First-principles data

1. Au2Zn3 (Fdd2): mBEEF (remark: doubtful: it includes the strain energy of another functional's geometry) energy of formation -0.20 eV per atom